DFT results

Nb2Ru5V [Pbam, No. 55] / DFT (r2SCAN) / Im ε_inter at ħω = 0.5 eV 71 / Im ε_inter at ħω = 0.75 eV 56 / Im ε_inter at ħω = 1 eV 45 / Im ε_inter at ħω = 1.25 eV 35 / Im ε_inter at ħω = 1.5 eV 35 / Im ε_inter at ħω = 2 eV 39
Y2NbPt4Ge3 [P-4m2] / DFT (r2SCAN) / 4s orbital population per Ge atom (occupied states) 1.4 / occupied Ge 4s band center relative to the Fermi level -9.64 eV / 4p orbital population per Ge atom (occupied states) 3.0 / occupied Ge 4p band center relative to the Fermi level -3.99 eV